Calculations on CsO₂Sb [C2/c] with r2SCAN with independent particles and HSE06's gap yield a linear absorption coefficient at a wavelength of 350 nm of 1.76 per μm.